| Crystal | Space group | System | Theory | Mean electron mass [m_e] |
|---|---|---|---|---|
| InAlSe2 | I-42d | at 2 GPa | hybrid DFT (HSE06) | 0.30 |